{"compound": "Li₂NpGeSe₄", "space_group": "P2/m, no. 10", "method": "DFT-HSE06", "calculated direct gap E_g^dir [eV]": 1.03}
{"compound": "ZnIn₂Po₄", "space_group": "I4̄, no. 82", "method": "r2SCAN+rVV10", "calculated direct gap E_g^dir [eV]": 0.38, "calculated E_g (with SOC) [eV]": 0.00}
{"compound": "TlSnS3", "space_group": "P-1", "method": "DFT-HSE06", "calculated direct gap E_g^dir [eV]": 2.30, "calculated E_g (with SOC) [eV]": 1.98, "calculated min. direct gap (incl. SOC) [eV]": 2.27}
{"compound": "RbKFe₂Se₄", "space_group": "C2, no. 5", "method": "r2SCAN+rVV10", "calculated direct gap E_g^dir [eV]": 1.23}
{"compound": "Mn₃VO₈", "space_group": "Cmc2₁, no. 36", "method": "DFT-HSE06", "calculated direct gap E_g^dir [eV]": 2.29}
{"compound": "C₁₀H₂₀N₂NiS₄", "space_group": "P2₁/c, no. 14", "method": "r2SCAN+rVV10", "calculated direct gap E_g^dir [eV]": 1.87}
{"compound": "NaBaAsF₆", "space_group": "P312, no. 149", "method": "DFT-HSE06", "calculated direct gap E_g^dir [eV]": 5.94, "calculated E_g (with SOC) [eV]": 5.88}
{"compound": "KBiMgS₃", "space_group": "P2₁/m, no. 11", "method": "DFT-HSE06", "calculated direct gap E_g^dir [eV]": 2.97, "calculated E_g (with SOC) [eV]": 2.14, "calculated min. direct gap (incl. SOC) [eV]": 2.31}
{"compound": "NaZnCrF₆", "space_group": "P3̄1c, no. 163", "method": "DFT-HSE06", "calculated direct gap E_g^dir [eV]": 6.01}
{"compound": "PbCe₂Cl₂", "space_group": "P3̄m1, no. 164", "method": "DFT-HSE06", "calculated direct gap E_g^dir [eV]": 0.72}
{"compound": "Ag₃UBr₂Cl₆", "space_group": "C2/m, no. 12", "method": "DFT-HSE06", "calculated direct gap E_g^dir [eV]": 1.91}
{"compound": "Pm₂O₂(CO₃)", "space_group": "Cmcm, no. 63", "method": "DFT-HSE06", "remark": "4f levels left out", "calculated direct gap E_g^dir [eV]": 5.63}
{"compound": "Ca₆Bi₃P", "space_group": "P2₁/c, no. 14", "method": "DFT-HSE06", "calculated direct gap E_g^dir [eV]": 1.06, "calculated E_g (with SOC) [eV]": 0.77, "calculated min. direct gap (incl. SOC) [eV]": 0.77}
{"compound": "Cs3Rb2I5", "space_group": "C2/m", "method": "DFT-HSE06", "calculated direct gap E_g^dir [eV]": 4.94, "calculated E_g (with SOC) [eV]": 4.60, "calculated min. direct gap (incl. SOC) [eV]": 4.60}
{"compound": "C₁₆H₂₀N₂O₈", "space_group": "P1̄, no. 2", "method": "DFT-HSE06", "calculated direct gap E_g^dir [eV]": 2.84, "calculated E_g (with SOC) [eV]": 2.66}
{"compound": "Rb₃BiCl₆", "space_group": "P2₁/c, no. 14", "method": "DFT-HSE06", "calculated direct gap E_g^dir [eV]": 5.15, "calculated E_g (with SOC) [eV]": 3.93, "calculated min. direct gap (incl. SOC) [eV]": 3.97}
{"compound": "KNd(NH₂)₄", "space_group": "C2/c, no. 15", "method": "DFT-HSE06", "remark": "4f levels left out", "calculated direct gap E_g^dir [eV]": 4.20}
{"compound": "BaCaHfZrO₆", "space_group": "F4̄3m, no. 216", "method": "DFT-HSE06", "calculated direct gap E_g^dir [eV]": 4.99, "calculated E_g (with SOC) [eV]": 4.95, "calculated min. direct gap (incl. SOC) [eV]": 4.95}
{"compound": "KAgBiCl₅", "space_group": "C2/c, no. 15", "method": "r2SCAN+rVV10", "calculated direct gap E_g^dir [eV]": 3.17, "calculated E_g (with SOC) [eV]": 2.25}
{"compound": "TlAc(SeO₄)₂", "space_group": "C2/m, no. 12", "method": "DFT-HSE06", "calculated direct gap E_g^dir [eV]": 5.42, "calculated E_g (with SOC) [eV]": 5.28, "calculated min. direct gap (incl. SOC) [eV]": 5.37}
{"compound": "C₆H₅BKN₃", "space_group": "P1̄, no. 2", "method": "DFT-HSE06", "calculated direct gap E_g^dir [eV]": 5.88, "calculated E_g (with SOC) [eV]": 5.84}
{"compound": "ZnCoGeO₄", "space_group": "P4₁22, no. 91", "method": "DFT-HSE06", "calculated direct gap E_g^dir [eV]": 3.10}
{"compound": "FeAuF₆", "space_group": "R3̄, no. 148", "method": "DFT-HSE06", "calculated direct gap E_g^dir [eV]": 3.65, "calculated E_g (with SOC) [eV]": 2.60}
{"compound": "Cs₂OsI₂Cl₄", "space_group": "I4/mmm, no. 139", "method": "DFT-HSE06", "calculated direct gap E_g^dir [eV]": 1.43}